Sn substituting for Co at the Σ11 (113)[1-10] symmetric tilt grain boundary in fluorite CoSi2, 1.07 solute atoms per nm²
functional: r2SCAN
remark: not checked against measurements
segregation energy from the same sort of site in bulk CoSi2 (negative if bound) (most stable site): -0.78 eV